Computed values

crystal, symmetry, method, VRH shear modulus G [GPa], Hill Young's modulus EH [GPa], max. Γ phonon freq. (computed cell) [1/cm], enthalpy of mixing ΔH_mix from the I-42m end members Cu2HgSiTe4 and Ag2HgSiTe4 [meV/atom], Poisson's ratio (Hill), longitudinal sound velocity vl (polycrystalline) [km/s]
CuAgHgSiTe4, "I-4, tetragonal", DFT (r2SCAN), 18.68, 49.70, 343.0, 0.157, 0.330, 3.404